First-principles data

- sphalerite (zinc monosulfide), substitutional Sb on the S site: r2SCAN meta-GGA shortest Sb–Zn bond length, q = 0 2.48 Å, distance of the Sb atom from the lattice site, charge 0 0.03 Å
- zinc telluride (F-43m), substitutional Sb on the Te site: r2SCAN+rVV10 (remark: this charge state isn't settled) shortest Sb–Zn bond length, q = 0 2.53 Å, distance of the Sb atom from the lattice site, charge 0 0.08 Å
- sphalerite zinc monoselenide, substitutional Sb on the Se site: HSE06 hybrid DFT shortest Sb–Zn bond length, q = +1 2.59 Å, distance of the Sb atom from the lattice site, charge +1 0.06 Å, shortest Sb–Zn bond length, q = 0 2.53 Å, distance of the Sb atom from the lattice site, charge 0 0.04 Å